| formula | symmetry | method | result |
|---|---|---|---|
| KCeNpS<sub>4</sub> | Imma | r²SCAN+rVV10 | d<sub>NN</sub>(Np–S) 2.71 Å; d<sub>NN</sub>(Ce–S) 2.84 Å; d<sub>NN</sub>(K–S) 2.96 Å |
| Sr<sub>8</sub>Rh<sub>3</sub>RuO<sub>16</sub> | I-4 | r²SCAN | d<sub>NN</sub>(Ru–O) 1.92 Å; d<sub>NN</sub>(Rh–O) 1.96 Å; d<sub>NN</sub>(Sr–O) 2.45 Å |
| Hf<sub>3</sub>Cu<sub>2</sub>Zn<sub>7</sub> | R-3m | r²SCAN | d<sub>NN</sub>(Cu–Zn) 2.47 Å; first-neighbor distance r(Zn–Zn) 2.50 Å; d<sub>NN</sub>(Hf–Cu) 2.94 Å; d<sub>NN</sub>(Hf–Zn) 2.95 Å |
| Sr<sub>4</sub>Cu<sub>2</sub>Mn<sub>3</sub>O<sub>8</sub>Se<sub>2</sub> | I4/mmm | r²SCAN | d<sub>NN</sub>(Mn–O) 1.92 Å; d<sub>NN</sub>(Cu–Se) 2.48 Å; d<sub>NN</sub>(Sr–O) 2.49 Å |
| Ba<sub>4</sub>BiTe<sub>2</sub>Br | I4/mmm | r²SCAN+rVV10 | d<sub>NN</sub>(Ba–Bi) 3.43 Å; d<sub>NN</sub>(Ba–Br) 3.49 Å; d<sub>NN</sub>(Ba–Te) 3.49 Å |
| Y<sub>8</sub>Ni<sub>2</sub>S | C2/m | r²SCAN | d<sub>NN</sub>(Y–S) 2.69 Å; d<sub>NN</sub>(Y–Ni) 2.75 Å |
| CaNiBi<sub>2</sub> | P4/nmm | r²SCAN+rVV10 | d<sub>NN</sub>(Ni–Bi) 2.62 Å; first-neighbor distance r(Bi–Bi) 3.19 Å; d<sub>NN</sub>(Ca–Ni) 3.22 Å |
| CuIn<sub>2</sub>GeO<sub>6</sub> | P1 | r²SCAN | d<sub>NN</sub>(Ge–O) 1.83 Å; d<sub>NN</sub>(Cu–O) 1.95 Å; d<sub>NN</sub>(In–O) 2.08 Å |
| ZrCu<sub>6</sub>Zn<sub>6</sub> | Immm | r²SCAN | first-neighbor distance r(Cu–Cu) 2.42 Å; d<sub>NN</sub>(Cu–Zn) 2.47 Å; d<sub>NN</sub>(Zr–Zn) 2.90 Å |
| Au<sub>4</sub>In<sub>2</sub>Ga | Cmcm | r²SCAN | d<sub>NN</sub>(Au–Ga) 2.57 Å; first-neighbor distance r(Au–Au) 2.71 Å; d<sub>NN</sub>(Au–In) 2.75 Å |
| Sc<sub>4</sub>AsSe<sub>3</sub> | Cmmm | r²SCAN | d<sub>NN</sub>(Sc–As) 2.65 Å; d<sub>NN</sub>(Sc–Se) 2.74 Å |
| Ni<sub>7</sub>GaB<sub>2</sub> | I4/mmm | r²SCAN | d<sub>NN</sub>(Ni–B) 2.08 Å; d<sub>NN</sub>(Ni–Ga) 2.43 Å |
| SrY<sub>2</sub>PtO<sub>5</sub> | P4/mbm | r²SCAN | d<sub>NN</sub>(Pt–O) 1.99 Å; d<sub>NN</sub>(Y–O) 2.20 Å; d<sub>NN</sub>(Sr–O) 2.91 Å |
| Fr2RbPdF6 | I4/mmm | r²SCAN | d<sub>NN</sub>(Pd–F) 1.97 Å; d<sub>NN</sub>(Rb–F) 2.67 Å; d<sub>NN</sub>(Fr–F) 3.28 Å |
| KTl2I3 | Immm | r²SCAN+rVV10 | d<sub>NN</sub>(K–I) 3.48 Å; d<sub>NN</sub>(Tl–I) 3.48 Å |
| Rb<sub>4</sub>AgI<sub>5</sub> | I4 | r²SCAN+rVV10 | d<sub>NN</sub>(Ag–I) 2.88 Å; d<sub>NN</sub>(Rb–I) 3.49 Å |